Calculated properties

short-circuited W(110)/Hf0.5Zr0.5O2(001)/W(110) capacitor with a polar Pca2_1 film, 4-cation-layer monodomain ordered-alloy film, abrupt interfaces, body-centered cubic tungsten strained to match, cubic fluorite as the polarization reference
functional: r2SCAN+rVV10
remark: not checked against measurements; rough, as the film has no bulk-like middle
out-of-plane polarization change ΔPz from cubic fluorite to the film-center structure at zero field: 61.8 μC cm⁻²
out-of-plane strain ε33 at the film's midplane (reference: bulk at the same in-plane lattice): -1.1 %